With DFT (r2SCAN), we obtain for Sn substituting for P in ZrP2S6 (P42/m) (1 in 8) a length of lattice vector c of 9.580 angstrom, an average distance from the dopant site to its 4 nearest neighbors of 2.422 angstrom and a relative variation of the volume per atom of 3.655 %.
With DFT (PBEsol), we obtain for a Li(Ga) center (site 2 of 3) in Sr2Au3Ga4Sb (C222) (substituted fraction x = 1/12) a length of lattice vector c of 10.94 angstrom, an average distance from the dopant site to its 4 nearest neighbors of 2.655 angstrom and a relative variation of the volume per atom of 0.280 %.
With DFT (r2SCAN), we obtain for a Cd(Bi) center (5-fold site) in HP-Bi2O3 (12.5% Cd doping) a length of lattice vector c of 6.005 angstrom, an average distance from the dopant site to its 5 nearest neighbors of 2.292 angstrom and a relative variation of the volume per atom of -0.849 %.
With hybrid DFT (HSE06), we obtain for Ca substituting for Ba in BaCN2 (R-3c) (1 in 12) a length of lattice vector c of 7.355 angstrom, an average distance from the dopant site to its 10 nearest neighbors of 2.786 angstrom and a relative variation of the volume per atom of -2.748 %.
Calculations on O substituting for N (site 2 of 6) in Zr4TiNbN6 (P3m1) (1 in 24) with DFT (r2SCAN) (remark: doubtful: the cells may differ in a second way, such as a distortion that only some of them made, so their differences needn't come from the stated change) yield a length of lattice vector c of 15.63 angstrom.
With DFT (r2SCAN), we obtain for a Ga(Ge) center (next to 2 Ge and 2 Sn) in SnGe4C (I-4m2) (substituted fraction x = 1/20) a length of lattice vector c of 16.99 angstrom, an average distance from the dopant site to its 4 nearest neighbors of 2.530 angstrom and a relative variation of the volume per atom of -0.575 %.
Calculations on a Zr(Hf) center (site 1 of 3) in Hf6TiN7 (I4/mmm) (16.7% Zr doping) with DFT (r2SCAN) (remark: doubtful) yield a length of lattice vector c of 31.55 angstrom.
With hybrid DFT (HSE06), we obtain for a S(O) center (next to 2 Zr) in K2NiF4-type Ba2ZrO4 (substituted fraction x = 1/20) a length of lattice vector c of 13.40 angstrom, an average distance from the dopant site to its 2 nearest neighbors of 2.478 angstrom and a relative variation of the volume per atom of 4.265 %.